| Compound | System | Functional | Result |
|---|---|---|---|
| gaseous Fe(CO)3(NCMe)⁻ | doublet, anion of: (acetonitrile)tricarbonyliron | ωB97X-D3(BJ) | Hirshfeld spin pop. per CO ligand (max) -0.01; Hirshfeld spin population on the acetonitrile ligand 0.05 |
| gaseous Co(CO)2(NO)(CNMe)⁺ | doublet, cation of: dicarbonyl(methyl isocyanide)(nitrosyl)cobalt | ωB97X-D3(BJ) | Hirshfeld spin pop. per CO ligand (max) 0.02; Hirshfeld spin population on the nitrosyl ligand -0.79; Hirshfeld spin population on the methyl isocyanide ligand 0.04 |
| gaseous Fe(CO)3(SMe2)⁻ | doublet, anion of: tricarbonyl(dimethyl sulfide)iron | ωB97X-D3(BJ) | Hirshfeld spin pop. per CO ligand (max) 0.00; Hirshfeld spin population on the dimethyl sulfide ligand 0.05 |
| gaseous Mo(CO)2(NO) | name: dicarbonyl(nitrosyl)molybdenum | ωB97X-D3(BJ) | Hirshfeld spin pop. per CO ligand (max) 0.17; Hirshfeld spin population on the nitrosyl ligand 0.47 |